Simulation summary

Tl2MgSnSe4 (I-42m, no. 121) by r²SCAN+rVV10 → bulk elastic modulus 31 GPa
Li2Ag4Te2Se (P-3m1) by r²SCAN+D4 → formation enthalpy -0.45 eV per atom
Co3Ge2Sb (P6/mmm, no. 191) by DFT (r2SCAN) → bulk elastic modulus 169 GPa
AgNiVO4 (Pnma, no. 62) by r²SCAN+U → shear modulus μ 42 GPa, modulus of elasticity 114 GPa